Simulation summary

Ni₂MoSi₃ (space group R3m, No. 160) by HSE → mean atomic volume 13 Å³/atom
Sr2Lu2Cu2Se3S3 (space group Cm), +1.5% uniaxial strain along [010] by HSE03+SOC → calculated minimum direct energy gap 2.104 eV
AlRu₂Si (space group Fm3̄m, No. 225) by N12-SX → calculated electronic band gap 0.0 eV
ScLaLi₂Te₄ (space group P2/m, No. 10) by mTASK (remark: doubtful) → electron effective mass m* 0.57 m₀
ordered In₀.₂₅Al₀.₇₅ (space group Cmmm, No. 65) by HSE → calculated electronic band gap 0.0 eV
Ag2Au (space group Immm) by HSE (remark: doubtful: it includes the strain energy of another functional's geometry) → E_f 0.0 eV atom⁻¹
P₂SSe₂ (space group C2/m, No. 12) by r2SCAN+D3(BJ) (remark: doubtful) → electron effective mass m* 0.32 m₀
ordered Mg₀.₅Zn₀.₅TlF₃ (space group Fm3̄m, No. 225) by AM05+U (remark: doubtful) → directionally averaged hole effective mass (harmonic mean) 1.659 m₀
BiInO₄ (space group Cmmm, No. 65), -1.5% biaxial strain in the (001) plane by GGA-PBEsol (remark: without LO-TO splitting) → maximum zone-center phonon frequency (no LO-TO splitting) 675 1/cm
tetragonal barium titanate (space group P4mm, No. 99) by r²SCAN → lattice parameter along the a axis 3.973 Å, lattice constant c 4.110 Å, mass density 5.969 g/cc, avg. NN distance rNN 2.085 Å, smallest first-neighbour distance of titanium 1.822 Å; vs measured: a = 4.01 Å, density = 6000 kg/m³ (tetragonal)
ordered TiMo₀.₅W₀.₅Ge₂Si₂ (space group C222, No. 21) by TPSS → density of electronic states g(E) within roughly 0.4 eV on either side of the Fermi level 0.369 states/eV per atom
ordered In₀.₆Ga₀.₂Al₀.₂Sb (space group R3m, No. 160) by GGA-PBEsol → density of electronic states g(E) within roughly 0.2 eV on either side of the Fermi level 0.038 states/eV per atom, polycrystalline shear modulus in the Voigt-Reuss-Hill approximation 23.16 GPa, Hill-averaged Young's modulus 59.53 GPa, C11 80.09 GPa, C12 31.01 GPa, C13 26.06 GPa
hexagonal barium fluoride by GGA-PBEsol → E − E_fluorite 117.0 meV atom⁻¹
NiCaCN (space group P4/nmm, No. 129) by MACE-MPA-0 (machine-learned potential) → softest optical mode frequency at q = 0 (negative if unstable) 120.4 1/cm
AgCNTe (space group Cm, No. 8) by r²SCAN → mean atomic volume 29 Å³/atom
Sn₂CdPb₂S₅ (space group R3̄m, No. 166), -1.5% biaxial strain in the (0001) plane by r²SCAN → lattice parameter along the a axis 4.052 Å, lattice constant c 50.96 Å, mass density 6.356 g/cc, avg. NN distance rNN 2.870 Å, smallest first-neighbour distance of tin 2.883 Å, first-shell Sn bond distance (max.) 2.899 Å